Calculated properties

crystal & space group & system & functional & result \\
\hline
SSeTi & - & two-dimensional crystal & PBEsol & average nearest-neighbor distance 2.461 Å; height difference Δz between the highest and lowest atoms 3.114 Å; lattice parameter a 3.360 Å; average nearest-neighbor distance at the 6-coordinate Ti site 2.490 Å \\
ordered Sn$_{0.5}$Si$_{0.5}$O$_{2}$ & Cmmm & +4.5% shear strain between [100] and [010] & PBEsol & average nearest-neighbor distance 1.840 Å; min. Sn–1NN distance 2.020 Å; longest center-to-vertex distance in the Sn coordination polyhedron 2.082 Å \\
Hf2Mo2CN & Cmmm & on the lattice of Ti2Mo2CN & PBEsol & average nearest-neighbor distance 2.058 Å; average nearest-neighbor distance at the 3-coordinate Hf site 2.069 Å \\
PbSe (lead selenide) & Fm-3m & on the lattice of PbS & r²SCAN & average nearest-neighbor distance 2.987 Å; average nearest-neighbor distance at the 6-coordinate Se site 2.987 Å \\
NiGe (nickel germanide) & P6/mmm & - & PBE & average nearest-neighbor distance 2.463 Å; lattice parameter a 5.018 Å; unit-cell parameter c 3.960 Å; average nearest-neighbor distance at the 10-coordinate Ni site 2.487 Å \\
ScInN2 & P4/mmm & +3.38% shear strain between [100] and [001] & PBEsol & average nearest-neighbor distance 2.277 Å; min. N–1NN distance 2.277 Å; longest center-to-vertex distance in the N coordination polyhedron 2.304 Å \\
MgZn2O3 & Cmc21 & +3% shear strain between [010] and [100] & LDA & average nearest-neighbor distance 1.946 Å; min. O–1NN distance 1.943 Å; longest center-to-vertex distance in the O coordination polyhedron 1.959 Å \\
CaCdSi2O6 & C2/c & on the lattice of CaZnSi2O6 & r²SCAN & average nearest-neighbor distance 1.714 Å; average nearest-neighbor distance at the 6-coordinate Cd site 2.188 Å \\
Co2NiSi6 & P-3m1 & +3.6% shear strain between [1-100] and [11-20] & PBE & average nearest-neighbor distance 2.298 Å; min. Si–1NN distance 2.284 Å; longest center-to-vertex distance in the Si coordination polyhedron 2.734 Å \\
HfTa$_{2}$ intermetallic & Fd-3m & on the lattice of HfV2 & PBEsol & average nearest-neighbor distance 2.698 Å; average nearest-neighbor distance at the 6-coordinate Ta site 2.551 Å \\
NbTiO$_{4}$ (niobium titanium oxide) & P4/mmm & +1.6% uniaxial strain along [001], other dimensions held & PBEsol & average nearest-neighbor distance 2.120 Å; min. Nb–1NN distance 2.122 Å; longest center-to-vertex distance in the Nb coordination polyhedron 2.122 Å \\
TlSe & P63/mmc & +1% biaxial strain in the (0001) plane, other dimensions held & r²SCAN & average nearest-neighbor distance 2.924 Å; min. Se–1NN distance 2.924 Å; longest center-to-vertex distance in the Se coordination polyhedron 2.989 Å \\